{"formula": "gaseous [Ga(iPr)3]2", "xc": "PBE0-D3(BJ)", "r(Ga-C) between the central atom and the ligand [Å]": 1.988, "IAO net atomic charge on the central gallium atom [e]": 0.79, "Q_Bader of the central Ga [e]": 1.27, "M···M distance (M = central atom) [Å]": 4.195}